DFT results

- Ba₂Co₂ClF₇ (#11): r²SCAN+U elastic constant C46 -3.8 GPa
- TaNiRhPd (#47): r2SCAN meta-GGA average Bader charge of Ta 1.52 e, average Bader charge of Ni -0.19 e, average Bader charge of Rh -0.70 e, average Bader charge of Pd -0.63 e
- Cu₂Au₃ (#139): r2SCAN meta-GGA L* 83, CIELAB a* (+ red, − green) 2, CIELAB yellow-blue coordinate b* 11, metric chroma C*ab 11
- LiHgCdF₆ (#149): r2SCAN meta-GGA minimum lithium–fluorine bond distance d_min 2.06 angstrom, minimum cadmium–fluorine bond distance d_min 2.19 angstrom, minimum mercury–fluorine bond distance d_min 2.20 angstrom
- CeIn₃Cl₆ (#14): r²SCAN+U number of electrons in occupied 3p states per Cl atom 5.4, barycentre of the filled part of the Cl 3p band referenced to the valence band edge Ev -3.10 eV
- Zr6In2C (P4/mmm): r2SCAN meta-GGA rigidity modulus 62.6 GPa, Young's modulus E 158 GPa, Poisson's ratio 0.26, D_calc 7.07 g cm⁻³, bulk modulus of elasticity 111 GPa, AU 0.21
- KAgMoCl6 (P-31c): r²SCAN+U+rVV10 shifted to the HSE06 gap computed optical absorption onset relative to Eg 0.20 eV, photon energy at which the direct absorption coefficient reaches 10 μm⁻¹ 1.47 eV, direct contribution to the absorption coefficient at 589 nm 1.3 per μm, ideal PCE at 0.5 μm absorber thickness (direct transitions only) 22.8 %
- AgBi2RuO8 (Cmmm): r2SCAN meta-GGA resistivity × MFP, worst axis 46.8 ×10⁻¹⁶ Ω m²
- Zr₃VRu₄ (#123): r2SCAN meta-GGA 4d-projected local density of states at the Fermi level per eV per zirconium atom 0.22, 3d-projected local density of states at the Fermi level per eV per vanadium atom 0.72, 4d-projected local density of states at the Fermi level per eV per ruthenium atom 0.29
- TaWIr₆ (#123): r2SCAN meta-GGA average Bader charge of Ta 1.78 e, average Bader charge of W 1.37 e, average Bader charge of Ir -0.52 e
- TiV2Se4 (C2/m): r2SCAN meta-GGA B0 72 GPa
- Eu2H3Cl (P-3m1): HSE06 hybrid DFT computed minimum direct band gap 1.62 eV
- Tl₃InCr₂Se₆ (#12): r²SCAN+rVV10 volume per atom 24.3 Å^3/atom
- C4H7AgN2O3 (C2221): r²SCAN+rVV10 mean Bader atomic volume of silver 22.9 Å^3, mean Bader atomic volume of carbon 6.0 Å^3, mean Bader atomic volume of oxygen 15.1 Å^3, mean Bader atomic volume of nitrogen 14.4 Å^3, mean Bader atomic volume of hydrogen 4.0 Å^3
- Sr₃Ga₂As₄ (#12): r²SCAN+rVV10 volume per atom 26.4 Å^3/atom
- CoSbS₃ (#62): r2SCAN meta-GGA ratio of bulk to shear moduli (K/G) 1.43, longitudinal speed of sound 4.43 km s⁻¹, sound velocity vT (shear mode) 2.67 km s⁻¹, average sound velocity 2.95 km s⁻¹, Debye temperature (ΘD) 330 K, minimum lattice thermal conductivity 0.77 W m-1 K-1
- ErZn3 (Pnma): r2SCAN meta-GGA Re εr at 633 nm wavelength -2.9, ε2 at 633 nm 20
- MgMnHfS4 (Imma): r²SCAN shifted to the HSE06 gap refractive index along the a axis at 589 nm 2.60, refractive index for 589 nm light polarised parallel to the b-axis 2.75, refractive index for 589 nm light polarised parallel to the c-axis 2.80
- MnNb₂S₆ (#12): r²SCAN+rVV10 largest magnetic moment from the spin density integrated over an atomic sphere 3.07 Bohr magnetons
- K₃AgF₆ (#14): r2SCAN meta-GGA average Bader charge of K 0.90 e, average Bader charge of Ag 1.57 e, average Bader charge of F -0.71 e
- NiVO₃ (#2): HSE06 hybrid DFT computed band gap 2.68 eV
- CuSb₂ (#164): r²SCAN+rVV10 small-sphere absorption in water over the 400–700 nm range 8.5 μm²/μm³, small-sphere absorption in water over the 700–1350 nm range 2.2 μm²/μm³
- C₄H₁₂O₁₄P₂Zn (#2): r²SCAN+rVV10 minimum hydrogen–oxygen bond distance d_min 0.98 angstrom, minimum hydrogen–carbon bond distance d_min 1.09 angstrom, minimum carbon–oxygen bond distance d_min 1.23 angstrom, minimum phosphorus–oxygen bond distance d_min 1.49 angstrom, minimum zinc–oxygen bond distance d_min 2.01 angstrom
- Sc₆HfIn (#123): r2SCAN meta-GGA Drude plasma energy ħΩ_p 2.09 eV, r.m.s. Fermi speed 2.08 ×10⁵ m/s, interconnect figure of merit ρλ 26.0 ×10⁻¹⁶ Ω m², lowest plasma frequency ωp 1.88 eV, ωp,max 2.44 eV, figure of merit ρλ along the optimal transport axis 21.8 ×10⁻¹⁶ Ω m²